Computed values

According to DFT (r2SCAN), Sr2Au4Ge3Si in P-4m2 has a mean Bader charge (Sr) of 1.44 e, a mean Bader charge (Au) of -0.89 e, a mean Bader charge (Ge) of 0.12 e and a mean Bader charge (Si) of 0.32 e.

According to DFT (r2SCAN), Na3TbEr2O6 in C2/m has a mean Bader charge (Na) of 0.86 e, a mean Bader charge (Tb) of 2.09 e, a mean Bader charge (Er) of 2.11 e and a mean Bader charge (O) of -1.48 e.

According to DFT (r2SCAN), BaCN2 in Pnma has a mean Bader charge (Ba) of 1.61 e, a mean Bader charge (C) of 1.64 e and a mean Bader charge (N) of -1.62 e.

According to DFT (r2SCAN), RbBa2SbO5 in Immm has a mean Bader charge (Rb) of 0.84 e, a mean Bader charge (Ba) of 1.54 e, a mean Bader charge (Sb) of 2.97 e and a mean Bader charge (O) of -1.38 e.

According to DFT (r2SCAN), Mg3InGa4 in Pmma has a mean Bader charge (Mg) of 1.51 e, a mean Bader charge (In) of -0.23 e and a mean Bader charge (Ga) of -1.07 e.

According to DFT (r2SCAN), Hf2Ir3In2 in R-3m has a mean Bader charge (Hf) of 1.80 e, a mean Bader charge (Ir) of -1.55 e and a mean Bader charge (In) of 0.53 e.

At the r2SCAN+U level, MgCo3P8O24 in C2 shows a mean Bader charge (Mg) of 1.80 e, a mean Bader charge (Co) of 1.53 e, a mean Bader charge (P) of 3.89 e and a mean Bader charge (O) of -1.56 e.

According to DFT (r2SCAN), Sc2PtAu in P4/mmm has a mean Bader charge (Sc) of 1.67 e, a mean Bader charge (Pt) of -1.81 e and a mean Bader charge (Au) of -1.54 e.

At the DFT (r2SCAN) level, Mg3HfPt12 in P4/mmm shows a mean Bader charge (Mg) of 1.66 e, a mean Bader charge (Hf) of 2.00 e and a mean Bader charge (Pt) of -0.58 e.

According to DFT (r2SCAN), ZrMn3P2 in C2/m has a mean Bader charge (Zr) of 1.62 e, a mean Bader charge (Mn) of 0.39 e and a mean Bader charge (P) of -1.39 e.

At the r2SCAN+U level, CoScO3 in Pnma shows a mean Bader charge (Co) of 1.50 e, a mean Bader charge (Sc) of 2.11 e and a mean Bader charge (O) of -1.20 e.

According to DFT (r2SCAN), Ca3AuGa3Ge2 in P-62m has a mean Bader charge (Ca) of 1.36 e, a mean Bader charge (Au) of -1.35 e, a mean Bader charge (Ga) of 0.00 e and a mean Bader charge (Ge) of -1.36 e.

At the DFT (r2SCAN) level, CaTiN2 in Pmmn shows a mean Bader charge (Ca) of 1.50 e, a mean Bader charge (Ti) of 1.98 e and a mean Bader charge (N) of -1.74 e.

According to DFT (r2SCAN), MoPt2GeSi2 in Pmc21 has a mean Bader charge (Mo) of 0.46 e, a mean Bader charge (Pt) of -1.12 e, a mean Bader charge (Ge) of 0.04 e and a mean Bader charge (Si) of 0.87 e.

According to r2SCAN+U, Rb3VF6 in C2/m has a mean Bader charge (Rb) of 0.91 e, a mean Bader charge (V) of 2.11 e and a mean Bader charge (F) of -0.81 e.

At the r2SCAN+U level, MnInF4 in P-1 shows a mean Bader charge (Mn) of 1.66 e, a mean Bader charge (In) of 1.57 e and a mean Bader charge (F) of -0.81 e.